{"compound": "MoO2Cl2 on GaN(10-10) with OH on all top Ga sites and H on all top N sites, one per site", "system": "associative (non-dissociative) adsorption at 1.01 nm⁻²", "method": "r²SCAN+rVV10", "remark": "not checked against measurements", "E_ads (negative for stable adsorption) [eV]": -1.67}
{"compound": "(101) surface of α-cristobalite SiO2 with 4.9 Q³ silanols/nm²", "system": "band of the bend of OH bonded to Hf and Zr (mixed with the Zr-O stretch of OH bonded to Hf and Zr; the 3rd highest in wavenumber of 3 such; one mode per cell) at the reacting site after the step Zr-O-H* + HfCl4 → Zr-O-HfCl3* + HCl (earlier: ZrCl4 binds at O-H and loses Cl as HCl, then H2O replaces the grafted group's Cl with OH, releasing HCl (three times)), 1.6 nm² supercell", "method": "PBEsol", "remark": "not checked against measurements; the product may have lower forms; rough, from few k-points", "infrared band strength per cell, summed over the two in-plane axes [km/mol]": 160}
{"compound": "diamond cubic Si", "space_group": "Fd-3m", "system": "Ga on Si's site next to interstitial Cr, charge +1, spin 2, about Cs symmetry, nucleus: Si with 3 Si at 2.35 to 2.38 Å, 1 Ga at 2.53 Å and 1 Cr at 2.66 Å, 2.66 Å from the atom with the most spin, mean of 2 alike", "method": "r²SCAN on HSE06 geometries", "remark": "the isotropic part lacks core polarization", "²⁹Si Fermi contact term [MHz]": 6.61, "anisotropic part b of the silicon-29 hyperfine interaction (where A∥ = a + 2b) [MHz]": 2.37}
{"compound": "clean Al(111)", "system": "reaction GaMe3 → GaMe2* + Me* (dissociative adsorption), surface cell area 1.10 nm²", "method": "transition-state theory on rev-vdW-DF2//r²SCAN+rVV10", "remark": "r2SCAN+rVV10 missed its lab check on barriers", "log10 r (r in s⁻¹ per free site), from the gas phase at 1 Torr and 300 °C": 4.2, "log10 r (r in s⁻¹ per free site), from the gas phase at 1 Torr and 400 °C": 3.7}
{"compound": "rearranged form of fluorinated monoclinic HfO2(-111), with F, then modified (O replaced by 2 F: 1.5 per nm²)", "system": "recoil ejection of HfF5 from the surface, Hf at z_top − 3.77 Å (z_top = highest atom), HfF5 kicked as one unit along the outward normal with its shared ligands, bonded to the surface via 2 Hf-O, 1 Hf-F and 5 F-Hf, A = 1.31 nm², T = 0 K", "method": "r²SCAN molecular dynamics", "remark": "not checked against measurements; may be off, as the trajectory didn't conserve energy well", "outward translational energy of desorbed HfF4 (estimated, 13.84 eV recoil) [eV]": 1.09}
{"compound": "hexagonal La2O3", "space_group": "P-3m1", "system": "N on O's site next to Si on La's site, charge +1, spin 1/2, on the O site with 6 La at a mean 2.73 Å, about Cs symmetry, nucleus: O with 4 La at 2.35 to 2.49 Å, 4.73 Å from the atom with the most spin", "method": "r²SCAN on HSE06 geometries", "remark": "this charge is never the stable one", "e²qQ/h for ¹⁷O [MHz]": -0.66, "atomic spin population (Voronoi partitioning) [electrons]": 0.023}
{"compound": "reaction 3 Ni(tmeda)Cl2(g) + 1/2 [AlCl3]2(g) + 9/2 H2(g) → Ni3Al(s) + 3 tmeda(g) + 9 HCl(g)", "system": "tmeda: tetramethylethylenediamine", "method": "RPBE//rev-vdW-DF2", "remark": "this method missed its lab check, putting depositions too far uphill", "electronic contribution to the reaction energy [eV]": 2.64, "reaction free energy at 200 °C with each gas at 1 bar [eV]": -1.06, "reaction free energy at 300 °C with each gas at 1 bar [eV]": -1.76, "reaction free energy at 400 °C with each gas at 1 bar [eV]": -2.46}
{"compound": "interstitial O near the interface of amorphous SiO2 on amorphous InGaZnO4", "system": "1.8 Å into the amorphous SiO2 from interface 1, bonded to 2 Si at charge +2, bonded to 2 Si at charge -2", "method": "HSE06", "remark": "one site in one model; a metastable level; includes a wider rearrangement of the stack; the defect moves or rebonds away from this site; not converged with the cell's size; an unsure charge correction; its depth differs with its charge; this method missed its lab check", "+2/+1 CTL referenced to the VBM of amorphous InGaZnO4 [eV]": 1.41, "separation between the amorphous InGaZnO4 conduction-band edge and the +2/+1 trap level, EC − Et [eV]": 1.22, "+2/+1 CTL referenced to the VBM of amorphous SiO2 [eV]": 1.91, "separation between the amorphous SiO2 conduction-band edge and the +2/+1 trap level, EC − Et [eV]": 5.56}
{"compound": "O-vacancy defect near the interface of an amorphous HfO2 film on amorphous In3GaZn2O8", "system": "2.0 Å into the amorphous In3GaZn2O8 from interface 2, total charge 0, reaction: the O vacancy + H2 → 2 H on its cations", "method": "r²SCAN + transition-state theory with a kT/h prefactor", "remark": "one path at one site in one model; only one step of a longer route, starting from an intermediate; not checked against measurements", "log10 kf (kf in s⁻¹, ZPE-corrected) at 125 °C": 6.3, "log10 kf (kf in s⁻¹, ZPE-corrected) at 400 °C": 9.2, "common logarithm of the zero-point-corrected back-reaction rate in s⁻¹ at 125 °C": 4.0, "common logarithm of the zero-point-corrected back-reaction rate in s⁻¹ at 400 °C": 7.9}
{"compound": "ferroelectric Pca2_1 HfO2(001) film sandwiched between Mo(110) electrodes under short-circuit conditions", "system": "8 cation planes thick, bcc Mo strained to fit the film, abrupt single-domain model, polarization counted from cubic fluorite, with 1 O added for each outermost cation at its top interface, polarized away from the top interface, planes counted from the interface that the polarization points away from", "method": "r²SCAN+rVV10", "remark": "not checked against measurements", "layer-resolved density of states at EF for cation layer 1 [per eV per cation]": 0.030, "layer-resolved density of states at EF for cation layer 2 [per eV per cation]": 0.0014, "layer-resolved density of states at EF for cation layer 3 [per eV per cation]": 9.8e-05, "layer-resolved density of states at EF for cation layer 4 [per eV per cation]": 8.6e-06, "layer-resolved density of states at EF for cation layer 5 [per eV per cation]": 3.5e-05, "layer-resolved density of states at EF for cation layer 6 [per eV per cation]": 0.00052}
{"compound": "amorphous oxide with a metal composition of In:Ga:Zn = 1:4:1", "system": "O atom (bonded to 1 In, 1 Ga and 1 Zn; 3.72 Å from the defect) at an O vacancy holding one H (charge -1; as H on metal; the missing O was bonded to 2 Ga and 1 Zn; nearest metals Ga at 1.5 Å, Ga at 1.5 Å, Zn at 2.1 Å, Zn at 3.5 Å and Zn at 3.6 Å)", "method": "r2SCAN", "remark": "not checked against measurements; a learned potential made the glass; metals trap two of the electrons, and in HSE06 such forms are almost never as stable as charge +1; without the cell's charged background, about 0.2 eV higher per unit of positive charge; with the core hole its sign may differ", "O 1s binding energy shift in the initial-state approximation, relative to the O mean in the pristine film [eV]": -0.37, "initial-state O 1s core-level binding energy shift relative to the same atom in the defect-free structure [eV]": 0.06}
{"compound": "conversion of adsorbed HCHO to adsorbed HCO plus adsorbed hydrogen on Ru(0001) covered beforehand by 1.3 hfac per nm²", "system": "1.59 nm² cell, hfac: hexafluoroacetylacetonate", "method": "harmonic transition-state theory on RPBE//rev-vdW-DF2", "remark": "any barrier to entering the layer is left out", "base-10 logarithm of the reaction probability per incident gas molecule at 300 °C, if not blocked by the layer": -0.2}
{"compound": "Si-site-doped SiGe (F-43m) with 3.7×10²⁰ Zn atoms per cm³ (1.56% of that sublattice)", "system": "ordered alloy supercell, periodic charge-neutral doping, pristine r2SCAN lattice constants, SOC not included", "method": "TASK on r²SCAN geometries", "remark": "the same calculation in HSE06 missed its lab check", "optical effective mass of the undoped host at the same hole concentration in the rigid-band approximation [m₀]": 0.293, "bare plasma frequency ωp of the pristine host under rigid-band p-type doping to the same carrier density [eV]": 1.86}
{"compound": "amorphous ternary oxide containing indium and zinc in a mole ratio of 1 to 1", "system": "O atom (bonded to 1 In and 3 Zn; 3.06 Å from the defect) at interstitial H (charge +1; as a hydroxyl; nearest metals Zn at 2.3 Å, Zn at 2.3 Å, Zn at 2.6 Å, In at 2.6 Å and In at 2.8 Å)", "method": "HSE06 on r²SCAN geometries", "remark": "such values missed their lab check; a learned potential made the glass", "¹⁷O NMR quadrupolar coupling parameter C_Q [MHz]": 3.72}
{"compound": "zirconium disilicide", "space_group": "Cmcm", "system": "Ni diffusing by the vacancy mechanism, on Si's site, paired with a Si vacancy, axes c < a < b", "method": "r2SCAN", "remark": "not checked against measurements; activation energies built on it missed their lab check", "activation energy for migration in the [001] direction [eV]": 1.17, "in-plane (010) migration barrier, upper bound [eV]": 1.32, "Em (3D), upper bound [eV]": 2.05, "highest saddle-point energy for solute jumps, relative to the most stable solute–vacancy pair [eV]": 1.17}
{"compound": "Zr(NMe2)4 adsorbed on β-Si3N4(0001) with 6.0 OH and 6.0 NH per nm²", "system": "coverage 0.67 per nm², reacted: ZrC8H25N4 (with H from the surface, on O)", "method": "HSE06-D3//r²SCAN+rVV10", "remark": "not checked against measurements; the surface is metastable, as it has a lower form; other products may be lower", "energy change on reactive adsorption of the gas-phase molecule (negative if exothermic) [eV]": -2.13}
{"compound": "H3O⁺-promoted acid hydrolysis of the B–O bond of the B(OH)2–OSi(OH)3 cluster in water (model of borosilicate glass)", "system": "associative attack at 1 molar etchant, with 6 more water molecules included explicitly", "method": "ωB97M-V/C-PCM//B3LYP-D4", "remark": "this method missed its lab check; in ωB97M-V/SMD it lies below a neighboring minimum, so is no barrier from that side; probably too high, as the hydronium must stay beside the bond", "TS2 free energy vs. free reactants (2 H transfers, 25 °C) [kJ/mol]": 56.2, "Gibbs energy of the third activated complex (breaking of the B-O bond and transfer of H) minus that of the separated reactants at 25 °C [kJ/mol]": 61.2}
{"compound": "gaseous Y(NH2)(NEtMe)2⁺", "system": "doublet, rearranged, cation of: amidobis(ethylmethylamido)yttrium", "method": "ωB97X-D3(BJ)", "Hirshfeld charge on Y [e]": 0.78, "Hirshfeld spin on Y": 0.02}
{"compound": "amorphous ternary oxide containing gallium and zinc in a mole ratio of 1 to 2", "system": "O atom (bonded to 2 Ga and 1 Zn; 2.97 Å from the defect) at an O vacancy (charge 0; the missing O was bonded to 2 Ga and 2 Zn; nearest metals Ga at 1.5 Å, Zn at 1.5 Å, Ga at 1.9 Å, Zn at 2.9 Å and Ga at 3.5 Å)", "method": "HSE06 on r²SCAN geometries", "remark": "such values missed their lab check; a learned potential made the glass", "¹⁷O NMR quadrupolar coupling parameter C_Q [MHz]": 4.70}
{"compound": "wurtzite zinc monoxide", "system": "(Li_{Zn} + Li_{Zn}) complex, charge -1, spin 1/2, about C1 symmetry, nucleus: Li with 4 O at 1.92 to 2.04 Å, part of the defect, 2.04 Å from the atom with the most spin", "method": "PBEsol on HSE06 geometries", "⁷Li isotropic hyperfine coupling constant [MHz]": -1.89, "axial component b of the ⁷Li hyperfine tensor (A∥ = A_iso + 2b) [MHz]": 1.32, "nuclear quadrupole coupling constant of lithium-7 [MHz]": -0.09, "atomic spin population (Voronoi partitioning) [electrons]": -0.001}
{"compound": "amorphous oxide with a metal composition of In:Ga:Zn = 2:1:3", "system": "Zn atom (bonded to 5 O at 1.96 to 2.19 Å), pristine, quenched model 5", "method": "HSE06 on r²SCAN geometries", "remark": "such values missed their lab check; a learned potential made the glass", "⁶⁷Zn quadrupolar coupling constant C_Q [MHz]": 7.4}
{"compound": "rhombohedral lanthanum aluminium oxide", "space_group": "R-3c", "system": "substitutional vanadium impurity at the Al site, μ_tot(q = +2) = 0 μB, μ_tot(q = +1) = 1 μB", "method": "r2SCAN", "remark": "such values missed their lab check", "E_rel (q = +2, from the q = +1 geometry) [eV]": 0.82, "Huang–Rhys factor for lattice relaxation after the charge-state change +1 → +2, evaluated in charge state +2": 17, "1D effective phonon energy ħΩ, charge +2, +2/+1 CCD [meV]": 39, "E_rel (q = +1, from the q = +2 geometry) [eV]": 0.83, "Huang–Rhys factor for lattice relaxation after the charge-state change +2 → +1, evaluated in charge state +1": 17, "1D effective phonon energy ħΩ, charge +1, +2/+1 CCD [meV]": 40}
{"compound": "bare β-Ga2O3(010) slab", "system": "etch step *OH + *OH → *O + H2O(g) (H2O forming from OH and a neighbouring OH; once the site has reacted with 2 HF), 1.37 nm² supercell", "method": "r²SCAN+rVV10", "remark": "not checked against measurements; a better way to the gas may need less; a higher saddle may lie on the way; the initial surface may have a lower form; the saddle covers only a later part of the step; the surface is metastable, as it has a lower form", "overall energy barrier (largest increase from any state to a subsequent one, including desorption) [eV]": 2.88}
{"compound": "aluminium nitride", "space_group": "P63mc", "system": "hydrogen interstitial at an a-type edge dislocation threading along [0001], Burgers vector 1/3⟨11-20⟩, line along [0001], glide plane (1-100), core structure: 4 ring, one defect per 10.0 Å of line", "method": "r2SCAN", "H nearest-neighbour distance at the dislocation core (q = +1) [Å]": 1.03, "Löwdin atomic charge of H at the dislocation core (defect charge state +1) [e]": 0.29, "distance from the dislocation core center to the most stable site, q = +1 [Å]": 1.8, "excess Voronoi volume, in the undecorated dislocation core, of the lowest-energy site for defect charge +1 [%]": 7.1}
{"compound": "amorphous In-Ga oxide (In:Ga = 1:1)", "system": "O atom (of a hydroxyl; neighbours In at 2.11 Å (which has 5 O), In at 2.18 Å (5 O), In at 2.27 Å (6 O); H at 0.995 Å; 0.99 Å from the defect) at interstitial H (charge -1; as a hydroxyl; nearest metals Ga at 2.3 Å, Ga at 2.6 Å, In at 2.6 Å, Ga at 2.7 Å and In at 2.7 Å)", "method": "r2SCAN", "remark": "not checked against measurements; a learned potential made the glass; metals trap two of the electrons, and in HSE06 such forms are almost never as stable as charge +1; includes a lasting rearrangement of the glass; without the cell's charged background, about 0.2 eV higher per unit of positive charge; with the core hole its sign may differ", "O 1s binding energy shift in the initial-state approximation, relative to the O mean in the pristine film [eV]": 0.20, "initial-state O 1s core-level binding energy shift relative to the same atom in the defect-free structure [eV]": 0.52}
{"compound": "interstitial Ir in amorphous Ta36Si14N50", "system": "geometry-optimized from the largest cavities, site average", "method": "PBEsol on r²SCAN geometries", "remark": "the same calculation in r2SCAN missed its lab check; a learned potential made the glass; the glass settled further at some sites; an estimate, as the glass settled further at some sites; single hops understate the barrier to diffusion", "insertion energy at the transition state of the easiest hop, with respect to bulk Ir [eV]": 1.95}
{"compound": "bare Cu(100)", "system": "surface Cu atom (bonded to 8 Cu, and to O of the adsorbate; level with the adsorbate-free surface's top heavy atom; one of 6 alike) beside reacted H2O2 (split into 2 × OH (on Cu)), coverage 0.99 per nm²", "method": "r²SCAN ΔSCF on r²SCAN+rVV10 geometries", "remark": "other products may be lower", "Cu 2p3/2 core-level binding energy relative to EF (calibrated against one experimental peak) [eV]": 932.37, "binding energy offset of the copper 2p3/2 photoemission peak from the substrate's own peak [eV]": -0.43, "initial-state contribution to the Cu 2p3/2 core-level shift relative to the substrate peak [eV]": -0.69, "final-state term of ΔEB(Cu 2p3/2) relative to the substrate peak [eV]": 0.26}
{"compound": "CH3OH* → CH3O* + H* on Mo(110) precovered with 4.5 N(CH3)2/nm²", "system": "1.12 nm² surface supercell", "method": "harmonic transition-state theory on rev-vdW-DF2", "remark": "this method missed its lab check on clean surfaces' barriers; the layer rearranges into a higher form than its reference, and a lower one may exist", "decadic logarithm of the forward rate coefficient in s⁻¹ at 200 °C": 10.8, "decadic logarithm of the forward rate coefficient in s⁻¹ at 300 °C": 10.9, "decadic logarithm of the forward rate coefficient in s⁻¹ at 400 °C": 11.1, "log10 of the reverse rate constant in s⁻¹ at 300 °C, per site at unit coverages": -2.8}
{"compound": "sinoite (disilicon dinitride oxide)", "system": "(N_{O} + N_{O}) complex, charge +1, spin 1/2, about Cs symmetry, nucleus: O with 2 Si at 1.62 Å, 4.01 Å from the atom with the most spin", "method": "r²SCAN on HSE06 geometries", "e²qQ/h for ¹⁷O [MHz]": -4.97, "atomic spin population (Voronoi partitioning) [electrons]": 0.004}
{"compound": "2H-molybdenum(IV) telluride", "space_group": "P63/mmc", "system": "Sc_{Mo} center", "method": "r²SCAN+rVV10", "remark": "this charge state isn't settled", "Bader charge of the Sc atom in charge state 0 [e]": 1.53}
{"compound": "rutile GeO2", "space_group": "P42/mnm", "system": "N on O's site next to N on O's site, charge +1, spin 1/2, about C1 symmetry, nucleus: Ge with 4 O at 1.78 to 1.91 Å and 2 N at 1.92 Å, 1.92 Å from the atom with the most spin", "method": "r²SCAN on HSE06 geometries", "remark": "this charge is never the stable one", "nuclear quadrupole coupling constant CQ of ⁷³Ge [MHz]": -28.4, "atomic spin population (Voronoi partitioning) [electrons]": 0.001}
{"compound": "the reaction AlH3(N(CH3)3)* → AlH2(N(CH3)3)* + H* on Al-terminated θ-CuAl2(001) precovered with 0.5 iPr-amd per nm²", "system": "1.83 nm² cell, iPr-amd: N,N'-diisopropylacetamidinate", "method": "harmonic transition-state theory on r²SCAN+rVV10//rev-vdW-DF2", "remark": "the same calculation in rev-vdW-DF2 missed its lab check on clean surfaces' barriers; may be too fast, as any rise to the separated fragments isn't counted", "decadic logarithm of the forward rate coefficient in s⁻¹ at 200 °C": 6.6, "decadic logarithm of the forward rate coefficient in s⁻¹ at 300 °C": 7.9, "decadic logarithm of the forward rate coefficient in s⁻¹ at 400 °C": 8.7, "base-10 logarithm of the reaction probability per incident gas molecule at 300 °C, if not blocked by the layer": 0.0}